First-principles data

WC gives Ge2N2O (Cmc21) (remark: doubtful: it includes the strain energy of another functional's geometry) a ΔH_f of -0.57 eV per atom.
HSE06 predicts that the (11-20) surface of Al1 Ga1 N1 P1 (P3m1, no. 156) (t_film = 7.0 Å) has a VBM depth below vacuum of 5.85 eV.
rigid-ion Morse (force field) predicts that Mg3 O4 Zn1 (Pm-3m, no. 221) has a maximum phonon frequency at Γ (simulation cell) of 654.4 cm⁻¹ and an alloy formation enthalpy from the Fm-3m parent compounds ZnO and MgO of 2.529 meV atom⁻¹.
PBE+D3(BJ) gives Ge1 Se8 Sn3 (P-3m1, no. 164) (remark: doubtful: the gap is so narrow that the bands may be crossed or inverted) a theoretical E_g (direct) of 0.381 eV.